{"formula": "MgZn₂O₃", "sg": "Cc", "case": "neutral magnesium-site vacancy (VMg), Mg-rich", "xc": "r2SCAN", "unrelaxed E_form [eV]": 9.33, "change in net magnetisation [μB]": 2}
{"formula": "rutile tin(IV) oxide", "case": "diffusion of the Y_{Sn}-V_{Sn} complex, q = -5", "xc": "r2SCAN", "remark": "r2SCAN's barrier changed by -0.40 eV from the smaller supercell to the larger, so it may not be converged in the cell's size; The guest and the vacancy have formal charges of one sign, so they may repel, and be kept together only by the definition", "migration energy (E_m) for three-dimensional transport [eV]": 2.52, "maximum E_saddle among steps that move the dopant [eV]": 1.94}
{"formula": "chalcopyrite lithium aluminum ditelluride", "case": "nickel substitutional on lithium (NiLi)", "xc": "r²SCAN+rVV10 with HSE06 band edges", "remark": "further charges may be stable", "(0/1+) defect level above the top of the valence band [eV]": 0.91, "(0/1+) defect level below the bottom of the conduction band [eV]": 2.17, "(1−/0) defect level above the top of the valence band [eV]": 2.30, "(1−/0) defect level below the bottom of the conduction band [eV]": 0.78}
{"formula": "Sr", "sg": "Fm-3m", "case": "(110) surface, ending in half a plane of Sr over Sr", "xc": "r2SCAN", "direction-averaged surface stress (tensile positive) [N/m]": 0.2}
{"formula": "ZnPt₃O₆", "sg": "Cmmm", "case": "neutral zinc-site vacancy (VZn), Zn-rich", "xc": "r2SCAN", "unrelaxed E_form [eV]": 3.72, "change in net magnetisation [μB]": 0.0}
{"formula": "melilite-type Ca₂ZnSi₂O₇(101) surface", "case": "terminated by O (out of 3 O) over Ca, 2 O (out of 3 O) and Si", "xc": "r2SCAN", "filled surface-state position with respect to the VB maximum [eV]": 0.52, "direction-averaged surface stress (tensile positive) [N/m]": 0.6}
{"formula": "TmNiB₄(100) surface", "sg": "Pbam", "case": "terminated by B over TmNiB₂, B, B and TmNiB", "xc": "r2SCAN", "vertical relaxation of surface boron (negative towards the centre of the slab) [Å]": -0.28}
{"formula": "TlBi₂(101̄0) surface", "sg": "P6/mmm", "case": "terminated by a half-occupied layer of Tl over Bi", "xc": "r²SCAN+rVV10", "electron work function [eV]": 3.79}
{"formula": "CoGa₂S₄ (cobalt thiogallate)", "sg": "I4̄", "case": "(001) facet, terminated by a half-occupied layer of Ga over 2 S", "xc": "r2SCAN", "surface energy per unit area [J/m^2]": 0.91}
{"formula": "Ag₂ZnO₄", "sg": "I4₁/a", "case": "oxygen-site vacancy (VO), chemical potentials set by the host's decomposition products", "xc": "r²SCAN with HSE06 band edges", "remark": "further charges may be stable; The perfect crystal gains by a distortion that a defect or a carrier set off in another calculation, so it is probably unstable at 0 K, and these numbers are for the undistorted form", "formation energy with the Fermi level at midgap [eV]": 0.74}
{"formula": "C16H6O8Zn2", "sg": "C2/c", "case": "(001) surface, ending in 2 H over Zn", "xc": "r²SCAN+rVV10", "filled surface-state position with respect to the VB maximum [eV]": 0.27, "direction-averaged surface stress (tensile positive) [N/m]": -0.1}
{"formula": "BaGeSi3O9", "sg": "P-6c2", "case": "(11-20) surface, ending in half a plane of Si2O6 over Si", "xc": "r2SCAN", "vertical relaxation of surface silicon (negative towards the centre of the slab) [Å]": -0.63}